- Ru3Ga in P63/mmc, (0001) surface, 8.6 Å film: DFT-PBEsol average nearest-neighbour interatomic distance 2.595 Å, separation of the film's two opposite outermost atomic planes 6.864 Å, shortest interatomic contact 2.565 Å
- MgAg3, (100)-oriented film, around 8 angstroms thick, outermost magnesium swapped out for calcium: DFT-PBEsol average nearest-neighbour interatomic distance 2.837 Å, distance between the outermost atomic planes 7.125 Å, substituent–host nearest-neighbor distance in the film 3.064 Å
- trigonal tin(IV) oxide (SnO2) in P3221, no. 154, (0001) surface plane, 6.4 Å thick layer: DFT-PBE average nearest-neighbour interatomic distance 2.004 Å, separation of the film's two opposite outermost atomic planes 3.042 Å, shortest interatomic contact 1.950 Å
- rhombohedral ordered AgCl0.5Br0.5(11-20) slab in R-3m, no. 166, 8.1 Å thick layer: DFT-PBE average nearest-neighbour interatomic distance 2.650 Å, separation of the film's two opposite outermost atomic planes 6.867 Å, shortest interatomic contact 2.600 Å
- ordered Sc0.5In0.5N, (010)-oriented film, around 9 angstroms thick, outermost scandium swapped out for yttrium: DFT-PBEsol average nearest-neighbour interatomic distance 2.255 Å, distance between the outermost atomic planes 7.055 Å, substituent–host nearest-neighbor distance in the film 2.283 Å
- rock-salt HfN in Fm-3m, (001) surface, 11.2 Å film: DFT-PBEsol average nearest-neighbour interatomic distance 2.207 Å, separation of the film's two opposite outermost atomic planes 9.156 Å, shortest interatomic contact 2.144 Å
- monoclinic La2SO6(001) slab in C2/c, no. 15, 12.1 Å thick layer: DFT-PBE average nearest-neighbour interatomic distance 1.860 Å, separation of the film's two opposite outermost atomic planes 10.60 Å, shortest interatomic contact 1.479 Å
- B2 MgAu(110) slab in Pm-3m, no. 221, 14.0 Å thick layer: DFT-PBE average nearest-neighbour interatomic distance 2.836 Å, separation of the film's two opposite outermost atomic planes 11.72 Å, shortest interatomic contact 2.793 Å
- trigonal MgZnSSe(11-20) slab in P3m1, no. 156, 8.1 Å thick layer: DFT-PBE average nearest-neighbour interatomic distance 2.371 Å, separation of the film's two opposite outermost atomic planes 6.468 Å, shortest interatomic contact 2.264 Å
- trigonal GaVGe2(11-20) slab in P3m1, no. 156, 4.1 Å thick layer: DFT-PBEsol average nearest-neighbour interatomic distance 2.476 Å, separation of the film's two opposite outermost atomic planes 2.852 Å, shortest interatomic contact 2.298 Å
- ZrTi2C in P63/mmc, (11-20) surface, 6.1 Å film: DFT-PBEsol average nearest-neighbour interatomic distance 2.248 Å, separation of the film's two opposite outermost atomic planes 4.469 Å, shortest interatomic contact 1.981 Å
- orthorhombic KCuS2(100) slab in Cmcm, no. 63, 13.5 Å thick layer: DFT-PBEsol average nearest-neighbour interatomic distance 2.414 Å, separation of the film's two opposite outermost atomic planes 10.86 Å, shortest interatomic contact 2.177 Å
- zinc-blende InP in F-43m, (110) surface, 16.9 Å film: DFT-PBE average nearest-neighbour interatomic distance 2.563 Å, separation of the film's two opposite outermost atomic planes 15.21 Å, shortest interatomic contact 2.540 Å
- hexagonal cadmium(II) telluride(10-10) slab, 7.9 Å thick layer: DFT-PBEsol average nearest-neighbour interatomic distance 2.753 Å, separation of the film's two opposite outermost atomic planes 5.880 Å, shortest interatomic contact 2.711 Å
- monoclinic CoNiSi4(100) slab in C2/m, no. 12, 18.5 Å thick layer: DFT-PBEsol average nearest-neighbour interatomic distance 2.283 Å, separation of the film's two opposite outermost atomic planes 16.75 Å, shortest interatomic contact 2.247 Å
- cubic niobium(IV) carbide (NbC) in F-43m, no. 216, (110) surface plane, 6.8 Å thick layer: DFT-PBEsol average nearest-neighbour interatomic distance 2.021 Å, separation of the film's two opposite outermost atomic planes 5.116 Å, shortest interatomic contact 2.009 Å
- hexagonal MgBC(11-20) slab in P-6m2, no. 187, 8.5 Å thick layer: DFT-PBEsol average nearest-neighbour interatomic distance 1.863 Å, separation of the film's two opposite outermost atomic planes 8.267 Å, shortest interatomic contact 1.533 Å
- tetragonal cerium(IV) oxide (CeO2) in I41/amd, no. 141, (100) surface plane, 6.4 Å thick layer: DFT (LDA) average nearest-neighbour interatomic distance 2.118 Å, separation of the film's two opposite outermost atomic planes 4.616 Å, shortest interatomic contact 2.027 Å
- tetragonal Ru2Al3(001) slab in I4/mmm, no. 139, 7.1 Å thick layer: DFT-PBEsol average nearest-neighbour interatomic distance 2.510 Å, separation of the film's two opposite outermost atomic planes 5.424 Å, shortest interatomic contact 2.473 Å
- orthorhombic Mg5ZnO6(010) slab in Cmmm, no. 65, 19.0 Å thick layer: DFT-PBEsol average nearest-neighbour interatomic distance 2.100 Å, separation of the film's two opposite outermost atomic planes 17.04 Å, shortest interatomic contact 2.084 Å
- WMn2Sn in Fm-3m, (110) surface, 4.3 Å film: DFT-PBE (remark: doubtful) average nearest-neighbour interatomic distance 2.455 Å, separation of the film's two opposite outermost atomic planes 3.049 Å, shortest interatomic contact 2.357 Å
- MgCdICl3, nanosheet: DFT-PBEsol average nearest-neighbour interatomic distance 2.589 Å, distance between the outermost atomic planes 3.735 Å, unit cell dimension a 7.547 Å, lattice constant b 13.38 Å, average distance d_avg from Cl to the 3 nearest atoms 2.590 Å, average distance d_avg from I to the 3 nearest atoms 2.890 Å
- WC-type niobium(III) nitride(11-20) slab, 7.4 Å thick layer: DFT-PBE average nearest-neighbour interatomic distance 2.144 Å, separation of the film's two opposite outermost atomic planes 5.721 Å, shortest interatomic contact 2.052 Å
- VN in P63mc, (11-20) surface, 7.4 Å film: DFT-PBEsol average nearest-neighbour interatomic distance 1.850 Å, separation of the film's two opposite outermost atomic planes 6.099 Å, shortest interatomic contact 1.816 Å
- monoclinic Si2COS(010) slab in Cc, no. 9, 6.2 Å thick layer: DFT-PBEsol average nearest-neighbour interatomic distance 1.782 Å, separation of the film's two opposite outermost atomic planes 5.335 Å, shortest interatomic contact 1.629 Å
- Ti2SiGe in C2/m, (100) surface, 4.4 Å film: DFT-PBEsol average nearest-neighbour interatomic distance 2.610 Å, separation of the film's two opposite outermost atomic planes 2.189 Å, shortest interatomic contact 2.590 Å
- orthorhombic Ru5Si3(100) slab in Pbam, no. 55, 5.2 Å thick layer: DFT (LDA) average nearest-neighbour interatomic distance 2.397 Å, separation of the film's two opposite outermost atomic planes 4.243 Å, shortest interatomic contact 2.357 Å
- HfTiN2 in P-6m2, (11-20) surface, 9.1 Å film: DFT-PBEsol average nearest-neighbour interatomic distance 2.079 Å, separation of the film's two opposite outermost atomic planes 7.624 Å, shortest interatomic contact 1.954 Å
- hexagonal Na6SbBi(11-20) slab in P-6m2, no. 187, 13.4 Å thick layer: DFT-PBEsol average nearest-neighbour interatomic distance 3.081 Å, separation of the film's two opposite outermost atomic planes 11.09 Å, shortest interatomic contact 2.967 Å
- tetragonal TiCo2Al(110) slab in P4/mmm, no. 123, 6.2 Å thick layer: DFT-PBE average nearest-neighbour interatomic distance 2.460 Å, separation of the film's two opposite outermost atomic planes 4.323 Å, shortest interatomic contact 2.384 Å
- tetragonal GeSi2C2Sn(100) slab in I-4m2, no. 119, 5.2 Å thick layer: DFT-r2SCAN average nearest-neighbour interatomic distance 2.014 Å, separation of the film's two opposite outermost atomic planes 4.553 Å, shortest interatomic contact 1.829 Å
- Cd5S4Se in R3m, (11-20) surface, 6.2 Å film: DFT-PBEsol average nearest-neighbour interatomic distance 2.487 Å, separation of the film's two opposite outermost atomic planes 4.731 Å, shortest interatomic contact 2.451 Å